When BaO₃Ti (R3m, rhombohedral) is calculated with DFT (r2SCAN), the calculated smallest direct gap is 3.08 eV. Measurements on BaO3Ti (tetragonal, P4mm) find a smallest direct gap of 3.13 eV (single crystal, 298 K, from k^2 extrapolation, optical absorption edge).
When Ga₃Li₂Zn (R3̄m, rhombohedral) is calculated with DFT (r2SCAN), the magnetic moment is 0.00 μ_B/atom.
When BaGe₃Ir (I4mm, tetragonal) is calculated with DFT (r2SCAN), the volume per atom is 21.3 Å^3/atom.
When Cl₄O₂RbRe (P1, triclinic) (spin-restricted) is calculated with r2SCAN+rVV10, the formation enthalpy is -1.45 eV per atom.